According to r2SCAN ΔSCF on r2SCAN+rVV10 geometries, a C atom (in C4H9O; bonded to 2 H and 2 C; one of 2 alike) of reacted butanal (turned into C4H9O (with H from the slab, on Si)) on dimerized Si(100) (2×1) with a monolayer of H, one on each dimer atom (surface coverage 0.85 nm⁻²) (remark: not checked against measurements; other products may be lower) has a core-level C 1s binding-energy shift (relative to C bonded to 2 H and 2 C in gaseous butanal, 1.52 and 1.52 Å from its heavy neighbours) of -1.65 eV, an initial-state part of the C 1s shift (relative to C bonded to 2 H and 2 C in gaseous butanal, 1.52 and 1.52 Å from its heavy neighbours) of -0.11 eV and a final-state (screening) part of the C 1s shift (relative to C bonded to 2 H and 2 C in gaseous butanal, 1.52 and 1.52 Å from its heavy neighbours) of -1.54 eV.
According to PBE0-D3(BJ)/SMD//B3LYP-D4, the aqueous cleavage of the Si-O bond of Si(OSi(OH)3)F2-OSi(OH)3 (a cluster model of SiO2) by HF with H3O⁺ (3 more waters included explicitly, 1 mol dm⁻³ etchant with its components already associated, proceeds associatively, not by the lowest path found) (remark: this method missed its lab check) has a Gibbs free energy barrier at 25 °C (largest rise from the reactants or any preceding minimum) of 47.6 kJ mol⁻¹.
According to harmonic transition-state theory on r2SCAN+rVV10//rev-vdW-DF2, the bond scission of adsorbed CH₂CCH that gives CHCCH* and H* on copper (111) (remark: the same calculation in rev-vdW-DF2 missed its lab check on barriers) has a log10 of the rate constant of the forward reaction in s⁻¹ at 200 °C of 0.0, a log10 of the rate constant of the forward reaction in s⁻¹ at 300 °C of 2.3, a log10 of the rate constant of the forward reaction in s⁻¹ at 400 °C of 3.9 and a log10(k_rev/s⁻¹) at 300 °C, per site at unit coverages of 5.9.
According to DFT-LDA, SrHfO₃ perovskite (1 Mg_Hf + 1 O vacancy per 8 f.u.) (lowest-energy configuration found, zero stress, space group P1, pseudocubic axes with a ≤ b ≤ c) (remark: not checked against measurements) has an a-axis lattice constant of 4.023 angstrom, a lattice constant b of 4.025 angstrom, a cell length c of 4.032 angstrom, a unit-cell volume per formula unit (V/Z) of 65.29 Å³, an average cation–anion–cation bond angle between linked octahedra of 156.3 deg and a max(abs(α − 90°), abs(β − 90°), abs(γ − 90°)) of 0.3 deg.
At the r2SCAN+rVV10 level, the band of the Al-O stretch of OH bonded to two Al (mixed with the motion of the slab's own bonds; one mode per cell) at the reacting site after the step O-H* + SiMe2(NMe2)2 → O-SiMe2(NMe2)* + HNMe2 on hydroxyl-terminated α-Al₂O₃(0001) (15.3 μ-OH/nm²) (lateral cell size 1.4 nm²) (remark: not checked against measurements; the product may have lower forms; less sure, as it couples to atoms that were held) shows an infrared intensity I_⊥ (per cell, field perpendicular to the surface plane) of 25 km/mol.
At the r2SCAN+rVV10//rev-vdW-DF2 level, CO adsorbed on Mo(111) (simulation cell of 1.2 nm² in the surface plane) shows an integral adsorption energy per adsorbate at 0.8 nm⁻² (negative if bound) of -2.19 eV, an integral adsorption energy per adsorbate at 3.3 nm⁻² (negative if bound) of -2.35 eV, an integral adsorption energy per adsorbate at 5.8 nm⁻² (negative if bound) of -2.37 eV, an integral adsorption energy per adsorbate at 7.5 nm⁻² (negative if bound) of -2.26 eV, an integral adsorption energy per adsorbate at 9.2 nm⁻² (negative if bound) of -2.13 eV and an integral adsorption energy per adsorbate at 11.6 nm⁻² (negative if bound) of -1.91 eV.
At the r2SCAN+rVV10 level, a substrate-free ultrathin film of anatase-type TiO₂ (parent space group I41/amd, (100) orientation, 4 cation layers) (nothing adsorbed on either face) (remark: not checked against measurements) shows a surface formation energy (mean of both faces) of 0.90 J/m² and an unsigned vacuum potential jump ΔV_vac between opposite faces of 0.00 eV.
At the HSE06 hybrid DFT level, Li on Zn's site next to Sn on In's site in InGaZnO4 [P2/m] (with its cations ordered, in its lowest form at each charge) (remark: the pair may not be bound; not checked against measurements) shows a relaxation volume ΔV_rel of the +1 charge state, Fermi energy at the valence band edge of -0.6 Å³ and a V_rel (q = +1, E_F = CBM) of 3.1 Å³.
At the r2SCAN+rVV10 on r2SCAN geometries level, interstitial Ru in amorphous AlN (q = +3, E_F = E_g/2 above the VBM, average of the lowest-energy sites of all cells) (remark: not checked against measurements; a learned potential made the glass; charge or spin leaves the guest in some cells) shows a formation energy in the Ru-rich limit (bulk Ru reference) of 5.38 eV and an insertion energy relative to an isolated Ru atom of -1.29 eV.
According to r2SCAN meta-GGA, interstitial H in amorphous In-Ga-Zn oxide (In:Ga:Zn = 1:3:2) (charge +1, as a hydroxyl whose O is bonded to Zn at 2.08 Å, Zn at 2.08 Å, In at 2.17 Å, with the next O 1.9 Å from H) (remark: a learned potential made the glass; this method's wavenumbers just missed their lab check) has a harmonic O–H bond-stretching wavenumber of 3313 cm⁻¹, a length of the O–H bond of 0.987 angstrom and a H Bader charge of 0.60 e.
According to transition-state theory with Eckart tunneling on ωB97M-V//ωB97X-D3(BJ), the gas-phase protolysis Rh(EtCp)(CO)2 + HI → RhI(CO)2 + EtCpH (EtCpH: 1-ethylcyclopentadiene) (remark: this method missed its lab check on rates) has a log₁₀ reaction probability per collision (100 °C, high-pressure limit) of -15.2, a log₁₀ reaction probability per collision (200 °C, high-pressure limit) of -13.0, a log₁₀ reaction probability per collision (300 °C, high-pressure limit) of -11.5 and a log₁₀ reaction probability per collision (400 °C, high-pressure limit) of -10.4.
At the r2SCAN meta-GGA level, Al-terminated θ-CuAl2(110) with one adsorbed Ti atom per cell (cut with its top layer 1.35 Å above the next (Al) layer, termination variant 1, 163 Å² surface cell) shows an average interfacial Al-Ti bond length (added atoms to substrate) of 2.79 angstrom.